Computed values

| Compound | Symmetry | Functional | Remark | Top optical phonon [cm-1] |
|---|---|---|---|---|
| InSn$_3$O | Cmcm | MACE-MPA-0 (machine-learned potential) | without LO-TO splitting | 227 |
| CrBaPO$_6$ | P312 | MACE-MPA-0 (machine-learned potential) | without LO-TO splitting | 710 |